Computed values

We ran optB88-vdW//r²SCAN+rVV10 on Mo(CO)6 adsorbed on a full inhibitor layer of butyl(dimethylamino)dimethylsilane (bound by SiMe2(nBu)(NMe2) + H* → SiC6H15* + C2H7N; 2.7 per nm²) on amorphous Al2O3 surface bearing 7.2 OH groups per nm² (cell footprint 1.11 nm²) (remark: not checked against measurements; one patch of a glass that a learned potential made; the slab has a lower form) and found that its molecular adsorption energy (negative if bound) is -0.65 eV.
We ran optB88-vdW//r²SCAN+rVV10 on bis(cyclopentadienyl)dihydridomolybdenum adsorbed on a-Si3N4 slab terminated by NH2 (4.3 nm⁻²) and NH (4.3 nm⁻²) (cell footprint 1.16 nm²) (remark: not checked against measurements; one patch of a glass that a learned potential made; the slab has a lower form) and found that its molecular adsorption energy (negative if bound) is -0.96 eV.
When bis(ethylcyclopentadienyl)ruthenium adsorbed on a full inhibitor layer of trimethoxy(propyl)silane (bound by Si(nPr)(OMe)3 + H* → SiC5H13O2* + CH4O; 2.8 per nm²) on amorphous SiO2 surface bearing 4.1 OH groups per nm² (cell footprint 1.45 nm²) is calculated with r²SCAN+rVV10 (remark: not checked against measurements; one patch of a glass that a learned potential made; the slab has a lower form), the molecular adsorption energy (negative if bound) is -0.66 eV.
When tetrakis(dimethylamido)zirconium adsorbed on a full inhibitor layer of aniline (bound by aniline → C6H6N* + ½ H2; 2.0 per nm²), less one molecule per cell, on clean W(110) surface (cell footprint 1.48 nm²) is calculated with r²SCAN+rVV10 (remark: not checked against measurements), the molecular adsorption energy (negative if bound) is -2.67 eV.